Computed values

Compound	System	Functional	Remark	Stable charge with the Fermi level at the VBM of amorphous In2O3 [e]	Stable charge with the Fermi level at the CBM of amorphous In2O3 [e]
V_O with 2 Al replacing 2 adjacent Hf near the a-HfO2/a-In2O3 interface	2.0 Å into the a-HfO2 from interface 1	HSE	one site in one model; shallow levels aren't counted; the defect moves or rebonds away from this site; a nearby site is lower; a lower state of another sort isn't counted; includes a wider rearrangement of the stack	2	0.00